Computed values

Within B3LYP-D4/C-PCM with 12 explicit outer waters, aqueous [Si(OH)4] (tetrahedral, singlet) is found to have an average Si–OH bond length of 1.636 Å, a mean number of hydrogen bonds accepted from the solute by outer-shell water molecules of 4 and a mean number of hydrogen bonds donated to the solute by outer-shell water molecules of 4.3.